DFT results

Al2Ti2GeO9 (C2/m) was studied in HSE06, where its ΔH_f equals -2.64 eV per atom. Within BEEF-vdW, the (100) surface of Li2BaGeO4 (#121) (film thickness 5.4 Å) is found to have a computed bandgap of 2.61 eV. ZrNi2Cu3 (#65) was studied in mBEEF, where its near-Fermi-level density of states (DOS, window half-width ≈ 0.4 eV) equals 0.575 states/eV per atom. Within HSE06, La2YIrO7 (Ama2) (remark: doubtful: it includes the strain energy of another functional's geometry) is found to have a ΔH_f of -2.72 eV per atom. Within v2-sregTM, a 2D sheet of TaPdNiTe3 (remark: doubtful) is found to have a near-Fermi-level density of states (DOS, window half-width ≈ 0.4 eV) of 0.431 states/eV per atom. The (10-10) surface of Mg6RhBi2 (#189) (film thickness 14.0 Å) was studied in HSE06 (remark: doubtful: it includes the strain energy of another functional's geometry), where its E_surf equals 0.44 J/m2. The (10-10) surface of TlNO2 (P3121) (15.9 Å film) was studied in HSE12s (remark: doubtful: the cells may differ in a second way, such as a distortion that only some of them made, so their differences needn't come from the stated change), where its computed bandgap equals 3.52 eV. Within PBEsol, the (001) surface of Sn4OF6 (P212121) (8.0 Å film) is found to have an ionization potential of 5.84 eV. Within optB88-vdW, a neutral hydrogen vacancy in a sheet of LuHCl (24-atom simulation cell, with respect to the elemental phases) (remark: doubtful: it includes the strain energy of another functional's geometry) is found to have a formation energy E_f of 0.84 eV. An oxygen dopant on a nitrogen site in Co3CdN (#221) (substitution level 1/7) was studied in PBEsol, where its near-Fermi-level density of states (DOS, window half-width ≈ 0.4 eV) equals 1.021 states/eV per atom, its spin polarisation near the Fermi level equals -46.24 %, its total spin moment per cell equals 21.57 μ_B and its highest spin magnetic moment among all atomic sites equals 1.063 μ_B. Within HSE06, the (010) surface of Pb2FeBiO6 (C2/m) (5.7 Å film) (remark: not the ground state) is found to have a computed bandgap of 2.34 eV. A chlorine dopant on a fluorine site in BaRhF6 (barium hexafluororhodate(IV)) (#166) (substitution level 1/18) was studied in LDA (remark: doubtful: it includes the strain energy of another functional's geometry), where its energy of substitution equals 2.15 eV.